First-principles data

Calculations on NbNiRh₂ (space group P4/mmm, tetragonal) with r2SCAN meta-GGA yield a site-resolved magnetic moment (Nb) of -0.10 μ_B, a site-resolved magnetic moment (Ni) of 0.49 μ_B and a site-resolved magnetic moment (Rh) of 0.20 μ_B.

Calculations on Li₄AuI₅ (space group R3m, rhombohedral) with HSE06 hybrid DFT yield a calculated E_g (direct) of 2.18 eV, a calculated band gap in the presence of spin-orbit coupling of 2.00 eV and a calculated minimum direct band gap with spin-orbit coupling of 2.00 eV.

Calculations on NaMoO₃F (space group P2₁/m, monoclinic) with r2SCAN meta-GGA yield an electron DOS effective mass of 17 m₀, an effective density of states at the conduction band edge at 300 K of 1.7e+21 per cm³, an energy distance from the lowest conduction band to the next of 0.00 eV, an effective mass of holes of 8.2 m₀, a valence band DOS mass of 10 m₀ and a hole effective density of states (Nv) at 300 K of 8.4e+20 per cm³.

With r²SCAN+rVV10 shifted to the HSE06 gap, we obtain for Gd₂SiBr₂ (space group P3̄m1, trigonal) a calculated blueshift of the absorption onset from the bandgap of 0.30 eV, a direct-transition absorption onset at α = 10 × 10⁴ cm⁻¹ of 0.75 eV, a direct optical absorption coefficient α at λ = 589 nm of 19 per μm and a theoretical maximum power conversion efficiency of a 0.5 μm thick solar cell from direct absorption of 6.8 %.

Calculations on LiPd₂S₃ (space group R3̄m, rhombohedral) with r²SCAN+rVV10 yield an average Bader volume of Li of 4.5 Å3, an average Bader volume of Pd of 18.7 Å3 and an average Bader volume of S of 23.4 Å3.

With r²SCAN+rVV10 shifted to the HSE06 gap, we obtain for C₉H₉N₃O₅ (space group P2₁, monoclinic) a refractive index at 589 nm at 22° to the c axis of 1.64, a b-axis refractive index at 589 nm of 2.00 and a refractive index at 589 nm for light polarized at 32° to a of 2.02.

With r2SCAN meta-GGA, we obtain for LaSnO (space group P4/nmm, tetragonal) a L* of 73, a CIELAB a* of 2, a b* of -8 and a C* value in CIELAB color space of 8.

With r2SCAN meta-GGA, we obtain for the 99Ru Mössbauer spectrum of La2RuRhB2N2 (space group P-4m2) a Ru isomer shift relative to Ru metal of -0.08 mm/s, an e²qQ for Ru of 0.98 mm/s, an electric field gradient V_zz at Ru of 12.6 ×10²¹ V/m² and an EFG asymmetry parameter η at the Ru site of 0.00.